Computed values

## Ga2NP (P3m1, #156), +0.75% [11-20] uniaxial strain
PET-OMat-S (machine-learned potential) results
volume: 16.2 Å³ per atom